AFQMC on cohesion (with the RPA's size correction) gives HgNa2Se2 (space group I4/mmm) an auxiliary-field QMC cohesive energy E_coh of 2.456 eV atom⁻¹ and a relative correlation contribution to the cohesive energy of 40 %.
In experiments on CdTe (F-43m), the shear modulus is 13.9 GPa (polycrystal) and the Young's modulus is 35.9 GPa (ceramic, 298 K, hot pressed). In experiments on CdTe (phase not stated), the bulk modulus is 42.4 GPa (298 K, adiabatic, from measured elastic constants). HSE06+D3 gives hexagonal cadmium(II) telluride (space group P63mc) a K_HSE06 of 46 GPa, a G_HSE06 of 13 GPa, an elastic modulus E at the HSE06 level of 37 GPa, a mean sound velocity vm of 1.693 km/s and a minimum shear modulus of 11.2 GPa.
DFT (r2SCAN) predicts that In2Ni3Se2 shandite has a cell volume per atom of 17.2 A^3/atom.
Experimentally, SiS2 (Ibam) has a density of 2020 kg/m³ (298 K) and a cohesive energy of 4.21 eV per atom (heats of formation). r2SCAN+rVV10 predicts that HP3-silicon(IV) sulfide has a density ρ of 2.35 g cm⁻³, an energy above the convex hull of competing phases of 7 meV per atom and a cohesive energy Ec of 4.40 eV atom⁻¹.
DFT (r2SCAN) predicts that V2GeC MAX phase has a formation energy from the elements of -0.54 eV atom⁻¹.
DFT (r2SCAN) predicts that Cu3K3P2 (space group R-3m) has a modulus of rigidity of 14 GPa and an E of 36 GPa.
hybrid DFT (HSE06) predicts that SrSHI (space group P21/m) has a calculated smallest valence-to-conduction band separation at the same k-point of 4.60 eV.
r2SCAN+D4 gives C6H7O2N3 (space group P212121) a density ρ of 1.63 g cm⁻³ and an energy above the convex hull of competing phases of 324 meV per atom.
PBEsol+DMFT at 600 K with a fixed double counting gives Fe7Mn (space group I4/mmm) a share of the density of states projected onto magnetic ions at the poorer gap edge in dynamical mean-field theory (0 if there is no gap or a wide band sets it) of 0.00 % and a mean persistent Mn moment (DMFT) of 3.06 μ_B.
spin-polarised G0W0@HSE06 gives CrZnF5 (space group C2/c) an onset of empty d states above EC in HSE06-based G0W0 of 0.00 eV.
DFT (r2SCAN) predicts that ZnSr2TeO6 (space group I4/m) has a density ρ of 6.14 g cm⁻³, an energy above the convex hull of competing phases of 6 meV per atom and a cohesive energy Ec of 4.67 eV atom⁻¹.
DFT (r2SCAN) predicts that the (100) face of rocksalt calcium monosulfide has a surface energy of 0.51 J/m2.
In the lab, Fe2CoGa (L2_1, Fm-3m) shows a saturation moment per atom of 1.27 μB. DFT (r2SCAN) gives Fe2CoGa (space group F-43m) a net magnetic moment μ of 1.60 μB per atom.
DFT (r2SCAN) gives LiDy6S8 (space group Fm-3m) (remark: 4f levels left out) a calculated band gap of 0.00 eV.
r2SCAN, under hydrostatic pressure predicts that alpha-gallia has a bulk modulus under hydrostatic pressure of 234.1 GPa.
DFT (r2SCAN) predicts that MnNbP (space group Pnma) has a modulus of rigidity of 119 GPa and an E of 293 GPa.
a fit to the RPA's screening (on r2SCAN's bands) predicts that Tl3BS3 (space group P21/m) has a range-separation parameter μ of 1.20 Å⁻¹.
In the lab, AlPO4 (phase not stated) shows an optical gap of 8.1 eV. evGW0 predicts that aluminum orthophosphate (space group P21) has a calculated band gap of 9.97 eV.
DFT (r2SCAN) gives AlCo6Mn5 (space group Cmmm) a largest local moment of 2.97 μ_B, a magnetic polarization J of 1.70 T, a magnitude of the spin polarization at the Fermi level of 94 % and an energy of the lowest non-ferromagnetic order relative to the ferromagnetic state of 34 meV per magnetic atom.
r2SCAN+rVV10 gives BaSe2S (space group P21) a formation energy from the elements of -1.29 eV atom⁻¹.
DFT (r2SCAN) predicts that ordered Hf0.5Zr2.5N2 (space group C2/m) has a formation energy from the elements of -1.56 eV atom⁻¹.
DFT (r2SCAN) gives Y2CTe (space group P63/mmc) a density ρ of 5.87 g cm⁻³, an energy above the convex hull of competing phases of -31 meV per atom, a cohesive energy Ec of 5.62 eV atom⁻¹ and a density of states at the Fermi level of 0.09 per eV per atom.
DFT (r2SCAN) gives NiHo2Si (space group P21/m) (remark: 4f levels left out) a calculated band gap of 0.00 eV.
r2SCAN+rVV10 predicts that K3AsSe3 (space group P213) has a net magnetic moment μ of 0.00 μB per atom.
DFT (r2SCAN) gives CuAlMo2O8 (space group C2/c) a cell volume per atom of 10.3 A^3/atom.
AFQMC on cohesion (against r2SCAN) predicts that AlLiGeS4 (space group I-4) has a cohesive energy correction ΔE_coh from AFQMC of 0.10 eV atom⁻¹.
DFT (r2SCAN) predicts that SmRhGe3 (space group I4mm) has a cell volume per atom of 19.2 A^3/atom.
AFQMC on cohesion (with the RPA's size correction) predicts that AlZnAsS (space group R3m) has an auxiliary-field QMC cohesive energy E_coh of 3.56 eV atom⁻¹ and a relative correlation contribution to the cohesive energy of 38.5 %.
DFT (r2SCAN) gives the (110) face of Ga4CuMn5 (space group P4/mmm) a work function Φ of 4.38 eV.
r2SCAN+rVV10 predicts that Gd2SCl4 (space group C2/c) has a formation energy from the elements of -2.62 eV atom⁻¹.
DFT (r2SCAN) predicts that AuFe3 (space group P4/mmm) has a cell volume per atom of 13.4 A^3/atom.
DFT (PBEsol) predicts that yttrium platinum antimonide (space group F-43m) has a bulk modulus B0 of 110 GPa.